Crystal; Symmetry; System; Method; Remark; Result
γ-TiAl; -; germanium on the aluminum site (Ge_Al), substitution level 1/16; SevenNet-0 (machine-learned potential); -; energy of substitution -0.5 eV
tetragonal Hf2Nb2CN3; P4/mmm, #123; neutral vacant carbon site (Va_C), supercell size: 32 atoms, reference: pure elements; r2SCAN+rVV10+SOC; doubtful; formation energy 0.5 eV